Simulation summary

NaYO2 (sodium yttrium oxide) (R-3m); r²SCAN; energy separation ΔE to the next valence band: 0.00 eV